{"formula": "orthorhombic NiSiGe", "sg": "Pmn21", "xc": "GGA-PBEsol", "Debye temperature Θ_D from the average sound velocity [K]": 440.7}
{"formula": "triclinic Zn6S2TeSe3", "sg": "P1", "case": "+1.5% uniaxial strain along [001]", "xc": "GGA-PBEsol", "remark": "doubtful", "orientationally averaged electronic relative permittivity ε_r,∞": 7.347, "mean long-wavelength refractive index": 2.711}
{"formula": "hexagonal Ta2NiAl3", "sg": "P63/mmc", "xc": "EAM (force field)", "remark": "doubtful: it relaxed to a cell whose proportions differ from the given one's by over 8%", "bulk elastic modulus [GPa]": 123}
{"formula": "Sc2CuZn3", "sg": "R-3m", "xc": "GGA-PBEsol", "C33 [GPa]": 184.3, "C44 [GPa]": 52.01, "Drude ħω_p (rms average over x, y and z) [eV]": 4.211, "in-plane Drude plasma frequency [eV]": 4.294, "Drude plasma frequency for light polarized along c [eV]": 4.039, "direction-averaged ρλ [10⁻¹⁶ Ω m²]": 12.07}
{"formula": "CdBr3", "sg": "C2", "xc": "GGA-PBEsol", "cell volume per atom [Å^3/atom]": 35.5}
{"formula": "trigonal Pd3TeSe5", "sg": "P3m1", "xc": "r²SCAN", "remark": "doubtful: it includes the strain energy of another functional's geometry", "heat of formation [eV atom⁻¹]": -0.30}
{"formula": "tetragonal CuInSn", "sg": "P42/mmc", "xc": "r²SCAN", "cell volume per atom [Å^3/atom]": 21.4}
{"formula": "tetragonal Ba2Zn2OSe2F2", "sg": "I4/mmm", "xc": "HSE", "computed smallest direct gap [eV]": 2.979}
{"formula": "cubic MgTaZn2", "sg": "Fm-3m", "xc": "BEEF-vdW", "electronic DOS in a window of about ±0.2 eV centered on the Fermi energy [states/eV per atom]": 0.936, "average electron speed at the Fermi level [10⁵ m/s]": 3.194, "Drude ħω_p (rms average over x, y and z) [eV]": 4.853, "direction-averaged ρλ [10⁻¹⁶ Ω m²]": 8.123}
{"formula": "cubic TiRuNiAl", "sg": "F-43m", "case": "on the lattice of TiFeNiAl", "xc": "PBEsol+SOC", "net magnetic moment μ [μB per atom]": 0.00}
{"formula": "rhombohedral Co", "sg": "R-3m", "xc": "r²SCAN", "remark": "without LO-TO splitting", "maximum zone-center phonon frequency (no LO-TO splitting) [1/cm]": 269}
{"formula": "monoclinic RhCuTe4", "sg": "P2/m", "case": "+1.6% uniaxial strain along [100]", "xc": "GGA-PBEsol", "computed band gap [eV]": 0.00}
{"formula": "alpha-WO3", "sg": "P4/nmm", "case": "+1.5% shear strain between [001] and [110]", "xc": "vdW-DF3-opt1", "remark": "without LO-TO splitting", "maximum zone-center phonon frequency (no LO-TO splitting) [1/cm]": 1038}
{"formula": "orthorhombic HfNi5", "sg": "Cmmm", "xc": "LDA", "electronic DOS in a window of about ±0.2 eV centered on the Fermi energy [states/eV per atom]": 0.996}
{"formula": "In2PN", "sg": "P3m1", "xc": "r2SCAN+SOC", "cell volume per atom [Å^3/atom]": 20.3}
{"formula": "rhombohedral Zn2SeTe", "sg": "R3m", "xc": "mBEEF", "heat of formation [eV atom⁻¹]": -0.60}
{"formula": "hexagonal In", "sg": "P63/mmc", "case": "started as P63/mmc", "xc": "HSE", "remark": "doubtful", "average electron speed at the Fermi level [10⁵ m/s]": 14.48}
{"formula": "Ti3GaAl2", "sg": "Cmmm", "xc": "GGA-PBEsol", "cell volume per atom [Å^3/atom]": 15.5}
{"formula": "trigonal Ti2Sn3C5", "sg": "P3m1", "xc": "DD-r2SCANH", "computed smallest direct gap [eV]": 2.377}
{"formula": "K4ZnSb2", "sg": "R-3m", "xc": "GGA-PBEsol", "isotropic shear modulus μ (Hill approximation) [GPa]": 5.81, "aggregate Young's modulus Y (VRH) [GPa]": 15.25, "C11 [GPa]": 24.51, "C12 [GPa]": 7.80, "C13 [GPa]": 5.83}
{"formula": "hexagonal diamond Si", "sg": "P63/mmc", "case": "-1.5% biaxial strain in the (10-10) plane", "xc": "GGA-PBEsol", "elastic strain energy [meV/atom]": 6.245, "half-trace of the in-plane stress tensor (compression negative) [GPa]": -3.237}
{"formula": "Ca3Zn2Ga", "sg": "P4/mmm", "xc": "WC", "C33 [GPa]": 67.18, "C44 [GPa]": 44.02, "Poisson's ratio ν_H in the Hill approximation": 0.226, "longitudinal sound velocity v_l (polycrystalline) [km s⁻¹]": 4.541, "S-wave velocity of the polycrystalline material [km s⁻¹]": 2.703, "Debye temperature Θ_D from the average sound velocity [K]": 311.1}
{"formula": "HfTi2SiC4", "sg": "P3m1", "case": "+1.6% biaxial strain in the (0001) plane", "xc": "r²SCAN", "lowest optical phonon frequency at Γ (imaginary shown as negative) [1/cm]": 85.22}
{"formula": "T′-La2CuO4", "sg": "I4/mmm", "case": "-2% biaxial strain in the (001) plane", "xc": "revTPSS", "electronic DOS in a window of about ±0.2 eV centered on the Fermi energy [states/eV per atom]": 0.102}